orthorhombic InGa2As2Sb in Imm2, (001) in-plane biaxial strain of +2%
functional: LDA
volume: 26.2 Å³/atom

monoclinic TaNbW2O8 in Pm, uniaxial strain ε = +3% along [001]
functional: r2SCAN
volume: 11.4 Å³/atom

hexagonal MoReTe4 in P-6m2, at a pressure of 4 GPa
functional: rev-vdW-DF2
volume: 23.5 Å³/atom

cubic Mo6InAs in Pm-3
functional: PET-OMAD-S (machine-learned potential)
volume: 15.5 Å³/atom